YTm$_{3}$O$_{6}$ [Ia-3, no. 206] by DFT-HSE06 (remark: 4f levels left out) → calculated band gap 5.70 eV
MgSn(BO3)2 [R-3] by DFT-HSE06 → calculated least direct gap 6.00 eV, density 4.51 g/cm³, energy above competing phases -6 meV/atom
Ca2Zn3Al5 [Ibam] by DFT-r2SCAN → density 3.51 g/cm³, energy above competing phases 18 meV/atom, cohesive energy 2.96 eV/atom, states at Fermi level 0.30 per eV per atom
Ag$_{2}$CuGe$_{2}$Si$_{3}$P$_{6}$ [I-42m, no. 121], (1 0 1) slab by DFT-r2SCAN (remark: may be polar) → surface energy 0.98 J/m2
half-Heusler yttrium palladium bismuthide by DFT-r2SCAN → formation energy -1.05 eV/atom
MgSeS [R3m, no. 160] by HSE06+D3 → formation energy -0.93 eV/atom
WTi$_{5}$O$_{13}$ [C2, no. 5] by DFT-HSE06 → static dielectric constant 379.2
zirconium carbosulfide MAX phase by DFT-PBEsol → formation energy -1.49 eV/atom
AlB$_{2}$ (aluminum diboride) [P6/mmm, no. 191] by DFT-r2SCAN → resistivity at 300 K of a square wire 8 nm wide in r2SCAN 12.4 μΩ cm
BeIr$_{3}$RuSi$_{2}$ [Pnma, no. 62] by DFT-r2SCAN → density 14.11 g/cm³, energy above competing phases 29 meV/atom, cohesive energy 6.47 eV/atom, states at Fermi level 0.20 per eV per atom
weissbergite (TlSbS2) [P-1] by DD-r2SCANH with spin-orbit coupling → excess of the least direct gap over the band gap by DD-r2SCANH 0.01 eV
Mn2HF3 [Cmcm] by r2SCAN+U → magnetic moment 0.00 μB/atom